* TaNbCo6 [P4/mmm], -1.6% biaxial strain in the (001) plane: DFT-LDA density of states within about 0.2 eV of the Fermi level 1.024 states/eV per atom
* ordered Sn₀.₁Si₀.₄Ge₀.₅ [R3m], biaxially strained by -1% in the (0001) plane: MACE-MPA-0 (machine-learned potential) energy relative to the unstrained cell 1.995 meV/atom, mean in-plane stress, positive in tension -1.401 GPa